DFT results

Within PBEsol+D3, a barium dopant on a lanthanum site in rhombohedral Na2LaO6I in R-3 (on 1 of 7 sublattice sites) is found to have a calculated largest energy gap near the Fermi level of 2.640 eV and a calculated HOMO-LUMO gap of 0.000 eV. Within DFT (PBEsol), Sn5Ge5Si2 in Pm is found to have an electronic DOS in a window of about ±0.4 eV centered on the Fermi energy of 0.079 states/eV per atom.